DFT results

Crystal & Symmetry & Case & Method & Result \\
\hline
Fe3AuN & Pm-3m & (211) surface & r²SCAN & surface energy per unit area 1.85 J/m² \\
CaZnGa3 & I4mm & (110) surface & r²SCAN & surface energy per unit area 0.90 J/m² \\
monoclinic Ag₃CdIn & P2₁/m, No. 11 & - & r²SCAN & average volume per atom 18.9 Å³/atom \\
monoclinic Ni₁₅FeSi₈O₃₂ & C2/m, No. 12 & - & r2SCAN+U & net spin moment 0.04 μB per atom \\